Simulation summary

Formula  Symmetry  Method  Average distance between Li and its 6 nearest neighbours [Å]
NaLi2Ag2F5  Imm2  PBE  2.266